DFT results

Formula & Symmetry & Method & Energy of formation [eV/atom] & experiment \\
\hline
Hf₂CO & R-3m & DFT-PBEsol & -1.9 & - \\
rock-salt LaAs & Fm-3m & SevenNet-0 (machine-learned potential) & -1.6 & formation enthalpy = -73 kcal/mol, or -1.58 eV/atom (NaCl structure) \\